First-principles data

tetragonal TiTaN2 (space group No. 141), one O atom captured by the N monovacancy, O next to 3 Ta and 3 Ti and 2 N
functional: r²SCAN+rVV10 on rescaled r²SCAN geometries
remark: not checked against measurements; the real crystal is probably full of vacancies, unlike this ideal one
interstitial O–vacancy binding energy without zero-point correction (positive = attractive): 4.06 eV
vacancy trap binding energy for the oxygen interstitial (attraction positive, r2SCAN ZPVE included): 4.13 eV